grain boundary self-diffusion along the (101̄1)[12̄10] symmetric tilt boundary in hcp Ti was studied in r²SCAN (remark: this method missed its lab check; not relaxed in its magnetic state), where its vacancy migration barrier along [101̄2̄] (Ti vacancy) equals 1.23 eV.